Simulation summary

HSE06 ΔSCF on r²SCAN+rVV10 geometries gives a C atom (in C5H8O2; bonded to H and 2 C) of reacted acetylacetone (enol) (turned into C6H11O2 (with CH3 from the slab, on Si)) on α-cristobalite SiO2(101) with 4.9 Si-CH3 per nm² (coverage 0.61 per nm²) (remark: not checked against measurements; other products may be lower) a C 1s BE shift (ref. C bound to H and 2 C in Hacac vapor) of -1.39 eV.

HSE06 ΔSCF on r²SCAN geometries gives interstitial N in cubic diamond (C) (charge -1, atom: C with 1 N at 1.27 Å and 2 C at 1.40 Å, 1.3 Å from the defect) (remark: such values missed their lab check) a ΔE<sub>B</sub>(C 1s) relative to the perfect crystal of -5.63 eV.

PBEsol ΔSCF on r²SCAN+rVV10 geometries gives a C atom (in C5HF6O2; bonded to 3 F and C; C-F 1.32 to 1.38 Å, C-C 1.53 Å) of reacted hexafluoroacetylacetone (enol) (split into C5HF6O2 (on Hf) and H (on O)) on bare monoclinic HfO2(-111) (coverage 0.76 per nm²) (remark: not checked against measurements; other products may be lower; less sure, as electrons probably drifted into a level that the hole pulls down) a C 1s binding energy shift relative to gas-phase Hhfac (C bonded to 3 F and C, at 1.34, 1.34, 1.34 and 1.52 Å from its heavy neighbors) of -1.01 eV.

PBEsol ΔSCF on r²SCAN+rVV10 geometries gives a C atom (bonded to 3 C and Ru; one of 2 alike) of intact adsorbed Ru(EtCp)2 on Ir(111) surface with a 1/4 ML (2×2) oxygen overlayer in fcc hollow sites (adsorbate coverage of 0.98 per nm²) (remark: not checked against measurements; partly dissociated, with a bond stretched by over 18%; the hole is probably overscreened in this small cell) a core-level C 1s binding-energy shift (relative to C bonded to 3 C and Ru in gaseous Ru(EtCp)2, after adding the adsorbate-free surface's work function) of 0.69 eV.

r²SCAN ΔSCF on r²SCAN+rVV10 geometries predicts that a C atom (bonded to H and 2 O) of intact adsorbed HCOOH on am-Al<sub>2</sub>O<sub>3</sub> with a surface F concentration of 7.2 at./nm² (adsorbate coverage of 0.90 per nm²) (remark: not checked against measurements; one small patch, and a learned potential made the glass; the surface is metastable, as it has a lower form; less sure, as electrons probably drifted into a level that the hole pulls down) has an E<sub>B</sub>(C 1s) − E<sub>B</sub>(C 1s of gaseous HCOOH, site bonded to H and 2 O) of 1.01 eV and a final-state (screening) part of the C 1s shift (relative to C bonded to H and 2 O in gaseous HCOOH) of -1.54 eV.

RPBE ΔSCF on r²SCAN+rVV10 geometries gives a C atom (bonded to 3 H, and to Ru of the surface) of intact adsorbed AlMe3 on (2×2)-O_hcp/Ru(0001) at θ_O = 0.25 (adsorbate coverage of 0.99 per nm²) (remark: not checked against measurements; partly dissociated, with a bond stretched by over 18%; at best metastable, as a reacted form is lower) a C 1s core-electron binding energy shift (ΔCEBE) relative to C attached to 3 H and Al in an isolated Al(CH3)3 molecule, once the adsorbate-free surface's work function is added of -0.64 eV.

PBEsol ΔSCF on r²SCAN+rVV10 geometries gives a C atom (in C10H10Ni; bonded to H, 2 C and Ni; one of 8 alike) of reacted NiCp2 (inserted into a surface Si-Si bond) on silicon (100) surface in the 2×1 reconstruction with one hydrogen atom bonded to each dimer atom (adsorbate coverage of 0.85 per nm²) (remark: not checked against measurements; other products may be lower) a XPS chemical shift of C 1s vs. C bonded to 4 H in CH<sub>4</sub>(g) of -1.55 eV.

r²SCAN ΔSCF on r²SCAN+rVV10 geometries gives a C atom (bonded to 3 H and C; one of 3 alike) of intact adsorbed tBuNH2 on bare RuAl(110) surface (adsorbate coverage of 1.00 per nm²) (remark: not checked against measurements) a core-level C 1s binding-energy shift (relative to C bonded to 3 H and C in gaseous tBuNH2, after adding the adsorbate-free surface's work function) of -0.91 eV, an initial-state part of the C 1s shift (relative to C bonded to 3 H and C in gaseous tBuNH2, after adding the adsorbate-free surface's work function) of 1.52 eV and a final-state (screening) part of the C 1s shift (relative to C bonded to 3 H and C in gaseous tBuNH2, after adding the adsorbate-free surface's work function) of -2.43 eV.